Computed values

bare α-Al2O3(1-102), ordered monolayer of the carboxylic acid C11H5F17O2 (R-COOH → RCOO* + H*, R = 1H,1H,2H,2H-perfluorodecyl, H* on a surface anion), 2.74 molecules per nm², 2 per cell by BEEF-vdW on rev-vdW-DF2 geometries (remark: not checked against measurements) -> reaction energy per molecule (from the uncoated surface and the gas, negative if favourable) -3.37 eV